First-principles data

When the (11-20) facet of Pb2SeTe (space group R-3m) (4.4 Å thick film) is calculated with GGA-PBE, the ionization potential (IP) is 4.7 eV.
When the (110) facet of c-silicon (5.8-Å-thick slab passivated with hydrogen) is calculated with revTPSS, the ionization potential (IP) is 4.9 eV.
When the (11-20) facet of lithium antimonate (space group R-3) (5.2 Å thick film) is calculated with HSE, the ionization potential (IP) is 8.2 eV.
We ran DFT-LDA on the (100) facet of InGa2P3 (space group I-4m2) (7.9 Å thick film) and found that its ionization potential (IP) is 5.4 eV.
When a sheet of BiSb3Se3Te3 (space group Cm) (2-layer stack) is calculated with PBE+D3(BJ) (remark: doubtful), the ionization potential (IP) is 4.7 eV.
We ran r²SCAN on a sheet of WSTe (space group R3m) (2 layers) (remark: doubtful) and found that its ionization potential (IP) is 3.1 eV.
We ran r²SCAN on the (001) facet of zinc monoarsenide (space group Pbca) (7.6 Å thick film) and found that its ionization potential (IP) is 5.0 eV.
We ran GGA-PBEsol on the (10-10) facet of magnesium sulfide (space group P63mc) (10.4 Å thick film) and found that its ionization potential (IP) is 6.1 eV.
We ran r²SCAN on the (110) facet of cubic indium nitride (7.1 Å thick film) and found that its ionization potential (IP) is 5.4 eV.
When the (010) facet of Cd2HgSTe2 (space group Imm2) (6.7 Å thick film) is calculated with HSE06@PBE, the ionization potential (IP) is 5.6 eV.
We ran GGA-PBEsol on the (11-20) facet of Al2CS (space group R-3m) (9.6 Å thick film) and found that its ionization potential (IP) is 4.8 eV.
We ran PBE+D3(BJ) on a sheet of InGaO2 (space group R3m) (1L) (remark: doubtful) and found that its ionization potential (IP) is 6.3 eV.